Formula  Space group  Theory  Remark  E_f [eV atom⁻¹]
ScNbO4  #115  PBE  -  -2.95
V6SiAs  #200  r²SCAN  -  -0.52
TaW2Si6  #21  PET-OMat-S (machine-learned potential)  -  -0.33
Mn2BiAs  P-6m2  SevenNet-l3i5 (machine-learned potential)  -  -0.01
NiCdSn8  #21  PBEsol  -  -0.06
YScGaN3  Imm2  PET-OMat-S (machine-learned potential)  -  -1.16
MgAl2ZrO6  #155  LDA  -  -3.35
WMoSTe3  #156  optB88-vdW  -  -0.28
TaWRu2  Pmmm  PW91  doubtful: it includes the strain energy of another functional's geometry  -0.06
In3GaAs4  #215  r2SCAN+rVV10  doubtful: it includes the strain energy of another functional's geometry  -0.35
Mo2TiS5Se  P3m1  LDA  doubtful: it includes the strain energy of another functional's geometry  -1.18
In3AsSb2  Imm2  PBEsol  -  -0.10